Relaxed structures from a DFT study of Cu substituting for Al at the coincidence interface of Al-terminated θ-CuAl2(001) with Ta-terminated WC-type TaN(0001)

They can include metastable forms and reference structures, such as a clean host or a free molecule. Learned potentials proposed many of the starting structures, and made any amorphous part.

A slab (Al61Cu32N45Ta60), relaxed in r2SCAN with the first 48 atoms held:
198
Lattice="6.0007 6.0007 0 -12.0015 6.0007 0 0 0 35.52" pbc="T T F"
N 1.68 2.054 13.746
N -9.531 5.256 13.701
N -1.928 5.659 13.749
N 5.671 6.046 13.747
N -4.745 6.469 13.737
N -7.523 7.259 13.728
N -5.535 9.249 13.729
N -1.137 2.862 13.8
N -3.934 3.651 13.75
N 3.668 4.057 13.757
N -6.737 4.447 13.77
N 0.883 4.844 13.791
N 2.879 6.842 13.792
N 0.071 7.654 13.776
N -2.721 8.462 13.771
Ta -2.366 4.076 15.233
Ta -5.137 4.861 15.187
Ta -7.973 5.676 15.172
Ta -0.339 6.023 15.22
Ta -10.721 6.429 15.155
Ta -3.154 6.846 15.186
Ta 1.687 8.048 15.224
Ta -8.712 8.436 15.191
Ta -3.969 9.682 15.174
Ta -6.727 10.421 15.196
Ta -1.525 1.22 15.271
Ta 0.488 3.234 15.269
Ta 2.478 5.23 15.32
Ta -5.948 7.657 15.251
Ta -1.124 8.832 15.311
Cu -6.841 4.748 17.242
Cu -3.059 8.53 17.239
Cu -9.945 7.494 17.337
Cu -5.804 11.642 17.342
Cu -2.603 2.602 17.419
Cu -0.912 4.29 17.423
Al -4.739 3.614 17.632
Al -9.335 5.018 17.601
Al -1.927 6.425 17.613
Al -4.758 6.456 17.589
Al 0.818 6.852 17.598
Al -8.035 9.699 17.561
Al -7.471 7.071 17.698
Al -5.394 9.16 17.7
Al -0.283 1.967 17.804
Al 1.44 4.119 17.8
Al 3.557 6.237 17.795
Al -1.16 8.836 18.72
Ta -1.534 1.257 6.514
Ta 0.467 3.257 6.513
Ta -2.331 4.055 6.514
Ta -5.13 4.853 6.507
Ta 2.467 5.257 6.514
Ta -7.932 5.655 6.5
Ta -0.331 6.055 6.515
Ta -10.735 6.458 6.503
Ta -3.13 6.854 6.507
Ta -5.932 7.655 6.5
Ta 1.669 8.055 6.515
Ta -8.734 8.458 6.504
Ta -1.129 8.854 6.508
Ta -3.931 9.655 6.5
Ta -6.734 10.458 6.504
N 1.665 2.059 7.98
N -1.133 2.856 7.989
N -3.932 3.654 7.987
N 3.665 4.059 7.981
N -6.732 4.454 7.979
N 0.868 4.856 7.99
N -9.534 5.257 7.973
N -1.931 5.655 7.987
N 5.665 6.059 7.98
N -4.732 6.455 7.978
N 2.868 6.856 7.99
N -7.534 7.258 7.973
N 0.069 7.655 7.988
N -2.731 8.455 7.979
N -5.534 9.258 7.973
Ta -1.528 1.251 9.416
Ta 0.472 3.252 9.416
Ta -2.326 4.05 9.414
Ta -5.126 4.849 9.405
Ta 2.473 5.252 9.417
Ta -7.927 5.65 9.396
Ta -0.326 6.05 9.416
Ta -10.729 6.452 9.399
Ta -3.126 6.85 9.405
Ta -5.927 7.651 9.397
Ta 1.674 8.05 9.416
Ta -8.729 8.453 9.401
Ta -1.125 8.849 9.409
Ta -3.926 9.65 9.396
Ta -6.729 10.452 9.401
N -9.531 5.253 10.846
N 1.668 2.058 10.859
N -1.13 2.853 10.879
N -3.93 3.651 10.87
N 3.667 4.057 10.863
N -6.73 4.449 10.861
N 0.871 4.853 10.88
N -1.928 5.653 10.87
N 5.666 6.056 10.86
N -4.731 6.454 10.858
N 2.871 6.853 10.88
N -7.53 7.255 10.851
N 0.071 7.653 10.875
N -2.726 8.454 10.862
N -5.532 9.254 10.851
Ta -1.529 1.252 12.337
Ta 0.471 3.252 12.336
Ta -2.327 4.05 12.325
Ta -5.129 4.849 12.311
Ta 2.473 5.251 12.34
Ta -7.926 5.649 12.295
Ta -0.324 6.051 12.329
Ta -10.731 6.453 12.293
Ta -3.126 6.852 12.311
Ta -5.928 7.652 12.303
Ta 1.673 8.048 12.33
Ta -8.728 8.454 12.305
Ta -1.126 8.85 12.333
Ta -3.925 9.65 12.295
Ta -6.73 10.452 12.305
Cu -9.157 8.388 19.318
Cu -6.732 10.846 19.287
Cu -3.775 1.958 19.35
Cu -0.32 5.446 19.385
Cu -6.314 5.247 19.459
Cu -3.538 7.982 19.45
Al -2.28 3.936 19.834
Al -10.609 6.289 19.911
Al -1.484 1.161 20.368
Al 0.536 3.179 20.409
Al -8.647 4.337 20.613
Al -5.479 9.132 20.595
Al -5.515 3.14 20.731
Al 3.374 4.307 20.656
Al -4.237 5.942 20.685
Al -7.392 7.19 20.653
Al 1.522 6.142 20.777
Al -1.459 7.213 20.791
Cu -9.495 8.094 21.649
Cu -6.427 11.222 21.601
Cu -3.433 2.224 21.718
Cu -0.55 5.131 21.781
Cu -3.501 8.176 21.829
Cu -6.477 5.175 21.854
Al 0.478 1.216 22.767
Al -7.471 9.154 22.784
Al -1.402 3.118 22.949
Al -4.415 4.206 22.922
Al 1.553 4.175 22.9
Al 3.491 6.144 22.858
Al -4.49 10.226 22.943
Al -8.537 6.074 22.958
Al -5.538 7.228 22.985
Al 0.434 7.202 23.05
Al -1.485 9.141 23.034
Al -2.587 6.124 23.057
Cu -6.494 11.217 24.035
Cu -3.468 2.215 24.121
Cu -9.462 8.129 24.088
Cu -6.376 5.102 24.262
Cu -0.486 5.188 24.27
Cu -3.553 8.321 24.255
Cu -6.101 8.919 24.782
Al -10.382 6.058 25.093
Al -1.405 1.108 25.173
Al 0.663 3.106 25.223
Al 3.61 4.113 25.338
Al 1.682 6.062 25.317
Al -7.596 6.991 25.41
Al -1.854 7.038 25.448
Al 0.293 8.797 25.384
Al -3.776 4.684 25.492
Cu -1.689 3.437 25.582
Al -2.159 10.022 25.697
Al -4.794 7.18 26.014
Cu -4.444 9.703 26.306
Cu -3.547 2.147 26.528
Cu -6.093 5.157 26.627
Cu -6.292 11.282 26.62
Cu -9.517 7.997 26.714
Al -0.535 5.187 26.881
Al -6.724 8.908 27.351
Al 0.067 1.727 27.526
Al 1.898 4.192 27.552
Al 3.724 6.173 27.604
Al -9.835 5.593 27.706
Al -1.032 7.98 27.841
Al -2.957 5.961 27.91
Cu -7.724 6.773 27.946
Al -2.066 3.326 28.128
Al 1.234 6.76 28.105
Al -4.766 3.718 28.21
Al -3.571 8.622 28.341
Al -7.394 4.489 28.737
Al -5.451 6.615 28.733

A slab (Al62Cu31N45Ta60), relaxed in r2SCAN with the first 48 atoms held:
198
Lattice="6.0007 6.0007 0 -12.0015 6.0007 0 0 0 35.52" pbc="T T F"
N 1.68 2.054 13.746
N -9.531 5.256 13.701
N -1.928 5.659 13.749
N 5.671 6.046 13.747
N -4.745 6.469 13.737
N -7.523 7.259 13.728
N -5.535 9.249 13.729
N -1.137 2.862 13.8
N -3.934 3.651 13.75
N 3.668 4.057 13.757
N -6.737 4.447 13.77
N 0.883 4.844 13.791
N 2.879 6.842 13.792
N 0.071 7.654 13.776
N -2.721 8.462 13.771
Ta -2.366 4.076 15.233
Ta -5.137 4.861 15.187
Ta -7.973 5.676 15.172
Ta -0.339 6.023 15.22
Ta -10.721 6.429 15.155
Ta -3.154 6.846 15.186
Ta 1.687 8.048 15.224
Ta -8.712 8.436 15.191
Ta -3.969 9.682 15.174
Ta -6.727 10.421 15.196
Ta -1.525 1.22 15.271
Ta 0.488 3.234 15.269
Ta 2.478 5.23 15.32
Ta -5.948 7.657 15.251
Ta -1.124 8.832 15.311
Cu -6.841 4.748 17.242
Cu -3.059 8.53 17.239
Cu -9.945 7.494 17.337
Cu -5.804 11.642 17.342
Cu -2.603 2.602 17.419
Cu -0.912 4.29 17.423
Al -4.739 3.614 17.632
Al -9.335 5.018 17.601
Al -1.927 6.425 17.613
Al -4.758 6.456 17.589
Al 0.818 6.852 17.598
Al -8.035 9.699 17.561
Al -7.471 7.071 17.698
Al -5.394 9.16 17.7
Al -0.283 1.967 17.804
Al 1.44 4.119 17.8
Al 3.557 6.237 17.795
Al -1.16 8.836 18.72
Ta -1.534 1.257 6.513
Ta 0.467 3.257 6.513
Ta -2.331 4.054 6.514
Ta -5.13 4.853 6.507
Ta 2.467 5.257 6.514
Ta -7.932 5.655 6.5
Ta -0.331 6.055 6.515
Ta -10.735 6.458 6.503
Ta -3.13 6.854 6.507
Ta -5.932 7.655 6.5
Ta 1.669 8.055 6.515
Ta -8.734 8.458 6.504
Ta -1.129 8.854 6.508
Ta -3.931 9.655 6.5
Ta -6.734 10.458 6.504
N 1.665 2.059 7.98
N -1.133 2.856 7.989
N -3.932 3.654 7.987
N 3.665 4.059 7.981
N -6.732 4.454 7.979
N 0.868 4.856 7.99
N -9.534 5.257 7.973
N -1.931 5.655 7.987
N 5.665 6.059 7.98
N -4.732 6.455 7.978
N 2.868 6.856 7.99
N -7.534 7.258 7.973
N 0.069 7.655 7.988
N -2.731 8.455 7.979
N -5.534 9.258 7.973
Ta -1.528 1.251 9.416
Ta 0.472 3.252 9.415
Ta -2.326 4.05 9.414
Ta -5.126 4.849 9.405
Ta 2.473 5.252 9.417
Ta -7.927 5.65 9.396
Ta -0.326 6.05 9.416
Ta -10.729 6.452 9.398
Ta -3.126 6.85 9.405
Ta -5.927 7.651 9.397
Ta 1.674 8.05 9.416
Ta -8.729 8.453 9.401
Ta -1.125 8.849 9.409
Ta -3.926 9.65 9.396
Ta -6.729 10.452 9.401
N -9.531 5.253 10.846
N 1.668 2.058 10.859
N -1.13 2.853 10.878
N -3.93 3.651 10.87
N 3.667 4.057 10.863
N -6.73 4.449 10.861
N 0.871 4.853 10.88
N -1.928 5.653 10.87
N 5.666 6.056 10.86
N -4.731 6.454 10.858
N 2.871 6.853 10.88
N -7.53 7.255 10.851
N 0.071 7.653 10.875
N -2.726 8.454 10.861
N -5.531 9.254 10.851
Ta -1.529 1.252 12.337
Ta 0.471 3.252 12.336
Ta -2.327 4.05 12.325
Ta -5.129 4.849 12.311
Ta 2.473 5.251 12.34
Ta -7.926 5.649 12.295
Ta -0.324 6.051 12.329
Ta -10.731 6.453 12.293
Ta -3.126 6.853 12.311
Ta -5.928 7.652 12.303
Ta 1.673 8.048 12.33
Ta -8.728 8.454 12.305
Ta -1.126 8.85 12.333
Ta -3.925 9.65 12.295
Ta -6.73 10.452 12.305
Cu -3.779 1.962 19.344
Cu -9.155 8.381 19.325
Cu -6.727 10.843 19.295
Cu -0.314 5.443 19.376
Cu -3.539 7.977 19.446
Cu -6.323 5.246 19.464
Al -2.279 3.936 19.833
Al -10.606 6.282 19.918
Al -1.484 1.15 20.362
Al 0.541 3.17 20.406
Al -8.638 4.333 20.619
Al -5.476 9.13 20.603
Al -5.518 3.14 20.731
Al 3.389 4.287 20.671
Al -4.239 5.934 20.68
Al -7.387 7.19 20.666
Al 1.539 6.125 20.753
Al -1.455 7.208 20.778
Cu -6.422 11.213 21.617
Cu -3.43 2.212 21.704
Cu -9.496 8.086 21.66
Cu -0.541 5.124 21.759
Cu -3.493 8.172 21.816
Cu -6.473 5.17 21.868
Al 0.478 1.206 22.786
Al -7.478 9.142 22.818
Al -1.407 3.115 22.927
Al -4.408 4.193 22.917
Al 1.555 4.168 22.904
Al 3.496 6.135 22.851
Al -8.53 6.071 22.967
Al -2.58 6.103 23.025
Al -5.528 7.218 22.984
Al 0.445 7.187 23.019
Al -1.471 9.137 23.031
Al -4.479 10.217 22.968
Cu -3.47 2.192 24.102
Cu -9.472 8.123 24.105
Cu -6.5 11.208 24.051
Cu -0.473 5.176 24.237
Cu -3.529 8.291 24.225
Cu -6.344 5.083 24.302
Cu -6.062 8.914 24.783
Al -10.365 6.052 25.117
Al -1.416 1.123 25.169
Al 0.614 3.081 25.209
Al 1.707 6.013 25.285
Al 3.651 4.025 25.432
Al -7.559 7.047 25.385
Al -1.854 7.002 25.408
Al 0.311 8.732 25.356
Cu -1.746 3.477 25.539
Al -3.861 4.68 25.508
Al -2.068 9.957 25.761
Al -4.739 7.192 26.035
Cu -4.343 9.743 26.171
Cu -3.54 2.111 26.514
Cu -6.307 11.278 26.597
Cu -6.177 5.273 26.691
Cu -9.593 7.927 26.701
Al -0.531 5.181 26.85
Al -6.391 8.974 27.435
Al 0.013 1.69 27.544
Al 3.667 6.071 27.545
Al 1.83 4.125 27.566
Al -10.058 5.48 27.825
Al -1.053 7.965 27.793
Al -2.93 5.943 27.86
Al -2.067 3.327 28.095
Al -4.775 3.711 28.14
Al 1.217 6.75 28.083
Al -7.868 6.918 28.116
Al -3.58 8.652 28.361
Al -7.352 4.454 28.82
Al -5.38 6.554 28.807

A slab (Al61Cu32N45Ta60), relaxed in r2SCAN with the first 48 atoms held:
198
Lattice="6.0007 6.0007 0 -12.0015 6.0007 0 0 0 35.52" pbc="T T F"
N 1.68 2.054 13.746
N -9.531 5.256 13.701
N -1.928 5.659 13.749
N 5.671 6.046 13.747
N -4.745 6.469 13.737
N -7.523 7.259 13.728
N -5.535 9.249 13.729
N -1.137 2.862 13.8
N -3.934 3.651 13.75
N 3.668 4.057 13.757
N -6.737 4.447 13.77
N 0.883 4.844 13.791
N 2.879 6.842 13.792
N 0.071 7.654 13.776
N -2.721 8.462 13.771
Ta -2.366 4.076 15.233
Ta -5.137 4.861 15.187
Ta -7.973 5.676 15.172
Ta -0.339 6.023 15.22
Ta -10.721 6.429 15.155
Ta -3.154 6.846 15.186
Ta 1.687 8.048 15.224
Ta -8.712 8.436 15.191
Ta -3.969 9.682 15.174
Ta -6.727 10.421 15.196
Ta -1.525 1.22 15.271
Ta 0.488 3.234 15.269
Ta 2.478 5.23 15.32
Ta -5.948 7.657 15.251
Ta -1.124 8.832 15.311
Cu -6.841 4.748 17.242
Cu -3.059 8.53 17.239
Cu -9.945 7.494 17.337
Cu -5.804 11.642 17.342
Cu -2.603 2.602 17.419
Cu -0.912 4.29 17.423
Al -4.739 3.614 17.632
Al -9.335 5.018 17.601
Al -1.927 6.425 17.613
Al -4.758 6.456 17.589
Al 0.818 6.852 17.598
Al -8.035 9.699 17.561
Al -7.471 7.071 17.698
Al -5.394 9.16 17.7
Al -0.283 1.967 17.804
Al 1.44 4.119 17.8
Al 3.557 6.237 17.795
Al -1.16 8.836 18.72
Ta -1.534 1.257 6.513
Ta 0.467 3.257 6.513
Ta -2.331 4.054 6.514
Ta -5.13 4.853 6.507
Ta 2.467 5.257 6.514
Ta -7.932 5.655 6.5
Ta -0.331 6.055 6.515
Ta -10.735 6.457 6.503
Ta -3.13 6.854 6.507
Ta -5.932 7.655 6.5
Ta 1.67 8.055 6.515
Ta -8.734 8.458 6.504
Ta -1.129 8.854 6.508
Ta -3.931 9.655 6.5
Ta -6.734 10.458 6.504
N 1.665 2.059 7.98
N -1.133 2.856 7.989
N -3.932 3.654 7.987
N 3.666 4.059 7.981
N -6.732 4.454 7.979
N 0.868 4.856 7.99
N -9.534 5.257 7.973
N -1.931 5.655 7.987
N 5.665 6.059 7.98
N -4.732 6.455 7.978
N 2.868 6.856 7.99
N -7.534 7.257 7.973
N 0.069 7.655 7.988
N -2.731 8.455 7.979
N -5.534 9.258 7.973
Ta -1.528 1.251 9.416
Ta 0.472 3.252 9.415
Ta -2.326 4.05 9.414
Ta -5.126 4.849 9.405
Ta 2.473 5.251 9.417
Ta -7.927 5.65 9.396
Ta -0.326 6.05 9.416
Ta -10.729 6.452 9.399
Ta -3.125 6.85 9.405
Ta -5.927 7.651 9.397
Ta 1.674 8.05 9.416
Ta -8.729 8.452 9.401
Ta -1.125 8.849 9.409
Ta -3.927 9.65 9.396
Ta -6.729 10.452 9.401
N -9.531 5.253 10.846
N 1.668 2.058 10.859
N -1.13 2.853 10.879
N -3.93 3.651 10.87
N 3.667 4.057 10.863
N -6.73 4.449 10.861
N 0.871 4.853 10.88
N -1.928 5.653 10.87
N 5.666 6.056 10.86
N -4.731 6.454 10.858
N 2.871 6.853 10.88
N -7.53 7.255 10.851
N 0.07 7.653 10.875
N -2.726 8.454 10.861
N -5.531 9.254 10.851
Ta -1.529 1.252 12.337
Ta 0.471 3.251 12.337
Ta -2.327 4.05 12.325
Ta -5.129 4.849 12.31
Ta 2.473 5.251 12.34
Ta -7.926 5.649 12.295
Ta -0.324 6.051 12.329
Ta -10.73 6.453 12.293
Ta -3.126 6.852 12.31
Ta -5.928 7.652 12.303
Ta 1.673 8.048 12.329
Ta -8.728 8.454 12.305
Ta -1.126 8.85 12.333
Ta -3.925 9.65 12.295
Ta -6.73 10.452 12.305
Cu -3.769 1.969 19.346
Cu -9.145 8.394 19.318
Cu -6.735 10.846 19.302
Cu -6.303 5.252 19.448
Cu -0.328 5.436 19.377
Cu -3.546 7.988 19.453
Al -2.28 3.936 19.883
Al -10.62 6.297 19.873
Al -1.496 1.152 20.376
Al 0.539 3.176 20.403
Al -5.461 9.155 20.624
Al -2.671 10.335 20.61
Al -5.514 3.128 20.723
Al 3.381 4.296 20.684
Al -4.235 5.95 20.686
Al 1.538 6.119 20.733
Al -7.385 7.196 20.652
Al -1.46 7.198 20.762
Cu -9.51 8.082 21.643
Cu -6.421 11.229 21.626
Cu -3.442 2.192 21.72
Cu -0.533 5.134 21.773
Cu -6.489 5.166 21.816
Cu -3.501 8.167 21.835
Al 0.434 1.262 22.783
Al -7.454 9.143 22.815
Al -4.363 4.23 22.86
Al 1.538 4.161 22.909
Al -8.561 6.071 22.941
Al 3.469 6.15 22.885
Al -1.464 3.16 22.963
Al -2.527 6.143 23.034
Al -5.53 7.213 23.011
Al 0.461 7.171 22.997
Al -1.468 9.098 22.953
Al -4.491 10.173 23.04
Cu -6.542 11.245 24.045
Cu -3.55 2.23 24.127
Cu -9.46 8.144 24.079
Cu -6.343 5.079 24.195
Cu -0.483 5.185 24.273
Cu -3.529 8.187 24.301
Cu -5.998 8.971 24.823
Al -10.514 6.177 25.103
Al -1.467 1.198 25.246
Al 0.539 3.034 25.196
Al -8.489 4.292 25.208
Al 1.71 5.944 25.289
Al -7.523 6.998 25.311
Al 3.658 4.007 25.381
Al -0.16 8.39 25.446
Cu -2.005 3.695 25.55
Al -4.313 4.436 25.578
Al -2.378 6.499 25.703
Cu -5.028 6.896 25.908
Cu -3.654 2.036 26.503
Cu -4.284 9.307 26.545
Cu -6.48 4.955 26.592
Cu -6.279 11.067 26.56
Cu -9.374 7.867 26.714
Al -0.431 4.955 26.898
Al -6.611 8.714 27.336
Al 0.266 1.499 27.482
Al 1.931 4.012 27.523
Al 3.769 6.021 27.579
Al -10.109 5.469 27.691
Al -2.12 9.706 27.864
Al -5.235 3.221 28.033
Al -2.957 5.059 28.044
Al -1.876 2.754 28.072
Al -7.781 6.516 28.142
Al 1.284 6.56 28.12
Al -1.216 7.233 28.094
Al -3.854 7.573 28.152
Al -5.49 5.672 28.911

A slab (Al61Cu32N45Ta60), relaxed in r2SCAN with the first 48 atoms held:
198
Lattice="6.0007 6.0007 0 -12.0015 6.0007 0 0 0 35.52" pbc="T T F"
N 1.68 2.054 13.746
N -9.531 5.256 13.701
N -1.928 5.659 13.749
N 5.671 6.046 13.747
N -4.745 6.469 13.737
N -7.523 7.259 13.728
N -5.535 9.249 13.729
N -1.137 2.862 13.8
N -3.934 3.651 13.75
N 3.668 4.057 13.757
N -6.737 4.447 13.77
N 0.883 4.844 13.791
N 2.879 6.842 13.792
N 0.071 7.654 13.776
N -2.721 8.462 13.771
Ta -2.366 4.076 15.233
Ta -5.137 4.861 15.187
Ta -7.973 5.676 15.172
Ta -0.339 6.023 15.22
Ta -10.721 6.429 15.155
Ta -3.154 6.846 15.186
Ta 1.687 8.048 15.224
Ta -8.712 8.436 15.191
Ta -3.969 9.682 15.174
Ta -6.727 10.421 15.196
Ta -1.525 1.22 15.271
Ta 0.488 3.234 15.269
Ta 2.478 5.23 15.32
Ta -5.948 7.657 15.251
Ta -1.124 8.832 15.311
Cu -6.841 4.748 17.242
Cu -3.059 8.53 17.239
Cu -9.945 7.494 17.337
Cu -5.804 11.642 17.342
Cu -2.603 2.602 17.419
Cu -0.912 4.29 17.423
Al -4.739 3.614 17.632
Al -9.335 5.018 17.601
Al -1.927 6.425 17.613
Al -4.758 6.456 17.589
Al 0.818 6.852 17.598
Al -8.035 9.699 17.561
Al -7.471 7.071 17.698
Al -5.394 9.16 17.7
Al -0.283 1.967 17.804
Al 1.44 4.119 17.8
Al 3.557 6.237 17.795
Al -1.16 8.836 18.72
Ta -1.534 1.257 6.513
Ta 0.467 3.257 6.513
Ta -2.331 4.055 6.514
Ta -5.13 4.853 6.507
Ta 2.467 5.257 6.514
Ta -7.932 5.655 6.5
Ta -0.331 6.055 6.515
Ta -10.735 6.458 6.503
Ta -3.13 6.854 6.507
Ta -5.932 7.655 6.5
Ta 1.669 8.055 6.515
Ta -8.734 8.458 6.504
Ta -1.129 8.854 6.508
Ta -3.931 9.655 6.5
Ta -6.734 10.458 6.504
N 1.665 2.059 7.98
N -1.133 2.856 7.989
N -3.932 3.654 7.987
N 3.665 4.059 7.981
N -6.732 4.454 7.979
N 0.868 4.856 7.99
N -9.534 5.257 7.973
N -1.931 5.655 7.987
N 5.665 6.059 7.98
N -4.732 6.455 7.978
N 2.867 6.856 7.99
N -7.534 7.258 7.973
N 0.069 7.655 7.988
N -2.731 8.455 7.979
N -5.534 9.258 7.973
Ta -1.528 1.251 9.416
Ta 0.472 3.252 9.415
Ta -2.326 4.05 9.414
Ta -5.126 4.849 9.405
Ta 2.473 5.252 9.417
Ta -7.927 5.65 9.396
Ta -0.326 6.05 9.416
Ta -10.729 6.452 9.398
Ta -3.126 6.85 9.405
Ta -5.927 7.651 9.397
Ta 1.674 8.05 9.416
Ta -8.729 8.453 9.401
Ta -1.125 8.849 9.409
Ta -3.927 9.65 9.396
Ta -6.729 10.452 9.401
N -9.531 5.253 10.846
N 1.668 2.058 10.859
N -1.131 2.853 10.879
N -3.93 3.651 10.87
N 3.667 4.057 10.863
N -6.73 4.449 10.861
N 0.871 4.853 10.88
N -1.928 5.653 10.87
N 5.666 6.056 10.86
N -4.731 6.454 10.858
N 2.87 6.853 10.88
N -7.53 7.255 10.851
N 0.07 7.653 10.875
N -2.726 8.454 10.861
N -5.532 9.254 10.851
Ta -1.529 1.252 12.337
Ta 0.471 3.251 12.336
Ta -2.327 4.05 12.325
Ta -5.129 4.849 12.31
Ta 2.473 5.251 12.34
Ta -7.926 5.649 12.295
Ta -0.324 6.051 12.329
Ta -10.731 6.453 12.293
Ta -3.126 6.852 12.31
Ta -5.928 7.652 12.303
Ta 1.673 8.048 12.329
Ta -8.728 8.454 12.305
Ta -1.126 8.85 12.333
Ta -3.925 9.65 12.295
Ta -6.73 10.452 12.306
Cu -9.151 8.4 19.322
Cu -6.731 10.838 19.311
Cu -3.766 1.969 19.351
Cu -6.306 5.25 19.446
Cu -0.311 5.449 19.364
Cu -3.554 7.982 19.45
Al -2.266 3.936 19.873
Al -10.627 6.3 19.869
Al -1.501 1.142 20.388
Al 0.536 3.175 20.394
Al -5.472 9.132 20.638
Al -2.688 10.329 20.583
Al -5.516 3.121 20.726
Al 3.386 4.291 20.703
Al -4.24 5.936 20.679
Al -7.405 7.195 20.652
Al 1.54 6.129 20.755
Al -1.462 7.201 20.751
Cu -6.423 11.209 21.643
Cu -3.451 2.179 21.736
Cu -0.527 5.136 21.733
Cu -9.523 8.09 21.651
Cu -6.503 5.173 21.809
Cu -3.509 8.153 21.844
Al 0.421 1.252 22.77
Al -1.461 3.145 22.914
Al -4.374 4.209 22.86
Al 1.529 4.173 22.92
Al -8.596 6.074 22.935
Al 3.48 6.145 22.923
Al -7.463 9.147 22.869
Al -1.52 9.141 22.9
Al -2.533 6.111 22.975
Al -5.55 7.233 22.988
Al 0.442 7.225 23.037
Al -4.508 10.123 23.077
Cu -9.51 8.173 24.08
Cu -6.529 11.232 24.07
Cu -3.52 2.181 24.174
Cu -6.404 5.103 24.185
Cu -0.469 5.175 24.166
Cu -3.489 8.105 24.382
Cu -5.952 8.938 24.901
Al -10.551 6.254 25.109
Al -2.673 10.322 25.235
Al -1.422 1.212 25.277
Al 0.505 3.096 25.28
Al 3.605 4.049 25.349
Al 1.677 6.01 25.317
Al -7.606 7.031 25.279
Al -0.619 8.485 25.408
Cu -2.025 3.753 25.451
Al -4.433 4.156 25.509
Al -2.296 6.304 25.634
Al -5.013 6.826 26.053
Cu -6.537 4.935 26.556
Cu -6.218 11.022 26.579
Cu -3.434 2.06 26.692
Cu -0.302 5.098 26.704
Cu -9.32 7.908 26.764
Cu -4.361 9.088 26.808
Al -6.861 8.826 27.366
Al 0.402 1.266 27.548
Al 1.756 3.967 27.542
Al 3.74 5.899 27.511
Al -9.915 5.36 27.565
Al -1.293 3 27.779
Al -3.065 4.839 27.774
Al -2.083 9.495 27.821
Al -5.364 3.076 27.962
Al 1.274 6.49 28.061
Al -1.228 6.988 28.077
Al -7.682 6.502 28.175
Al -3.782 7.392 28.494
Al -5.479 5.454 28.985
